Computed values

crystal, system, functional, avg. d(Ce–O_carboxyl) [angstrom], average Ce–OH₂ bond length [angstrom], number of solute–H···OH₂ hydrogen bonds to the outer waters, no. of H-bonds accepted from outer H₂O
[Ce(C₂HO₄)(H₂O)₈]³⁺(aq), "capped square antiprismatic, singlet, ligand bound by 1 carboxyl O, protonated at carboxyl O; ligand, in any protonation state: oxalate", B3LYP-D4/C-PCM with 12 explicit outer waters, 2.264, 2.482, 14, 4